DFT results

With HSE06 ΔSCF on r2SCAN+rVV10 geometries, we obtain for a C atom (bonded to H and 2 C; one of 5 alike) of intact adsorbed aniline on hydroxylated wurtzite ZnO(0001), with 5.6 bridging OH per nm² (coverage 0.92 per nm²) (remark: not checked against measurements; the slab has an unscreened polarization field; a bond of the surface opens) a core-level C 1s binding-energy shift (relative to C bonded to H and 2 C in gaseous aniline, 1.39 and 1.40 Å from its heavy neighbours) of -1.37 eV.